First-principles data

revPBE gives YNbO4 (space group P21/c) (remark: doubtful: the differences between the cells may be largely numerical noise or rounding) an electron band mass of 0.69 mₑ.
GGA-PBE gives Na3Cl2Br (space group Immm) an electron band mass of 0.37 mₑ.
SCAN predicts that ordered Sn<sub>0.5</sub>Si<sub>0.5</sub>O<sub>2</sub> (space group Cmmm, no. 65) (+2% biaxial strain in (001), no Poisson relaxation) has an electron band mass of 0.27 mₑ.
RPBE gives Y<sub>9</sub>Sc<sub>2</sub>InN<sub>12</sub> (space group C2/m, no. 12) (remark: doubtful) an electron band mass of 0.25 mₑ.
rev-vdW-DF2 gives ordered Sn<sub>0.5</sub>Ge<sub>0.5</sub>O (space group P4/nmm, no. 129) ((001) in-plane biaxial strain of +0.8%) an electron band mass of 0.29 mₑ.
BLYP gives ordered Zr<sub>0.5</sub>Ti<sub>0.5</sub>O<sub>2</sub> (space group P2/c, no. 13) ((010) in-plane biaxial strain of -1%) an electron band mass of 0.68 mₑ.
GLLB-SC gives Sn3S2Se4 (space group R3) an electron band mass of 0.32 mₑ.
PW91 gives an ultrathin sheet of molybdenum diselenide (MoSe<sub>2</sub>) an electron band mass of 0.54 mₑ.
r2SCAN+D3(BJ) predicts that ordered In<sub>0.5</sub>Ga<sub>0.5</sub>Se (space group P3m1, no. 156) (+1.5% biaxial strain in (0001), no Poisson relaxation) has an electron band mass of 0.12 mₑ.
r²SCAN gives ordered MoS<sub>0.25</sub>Se<sub>0.25</sub>Te<sub>1.5</sub> (space group Pm, no. 6) (uniaxial [010] strain of +0.75%) an electron band mass of 0.59 mₑ.
GGA-PBEsol gives ScAl<sub>5</sub>N<sub>6</sub> (space group R3, no. 146) an electron band mass of 0.81 mₑ.
LDA predicts that lanthanum tantalate (LaTaO<sub>4</sub>) (space group P-4m2, no. 115) (in the YTaO<sub>4</sub> lattice) has an electron band mass of 0.62 mₑ.
PBE+D3(BJ) predicts that ordered Ga<sub>0.5</sub>Al<sub>0.5</sub>N (space group R3m, no. 160) has an electron band mass of 0.22 mₑ.
GGA-PBEsol gives BaPbHfZrO<sub>6</sub> (space group Pmmm, no. 47) (uniaxial [010] strain of -1%) (remark: doubtful) an electron band mass of 0.62 mₑ.
GGA-PBEsol gives ordered Sn<sub>0.5</sub>Ge<sub>0.5</sub>O<sub>2</sub> (space group P-42<sub>1</sub>m, no. 113) an electron band mass of 0.19 mₑ.
GGA-PBE predicts that PbMgI<sub>4</sub> (space group R-3m, no. 166) has an electron band mass of 0.72 mₑ.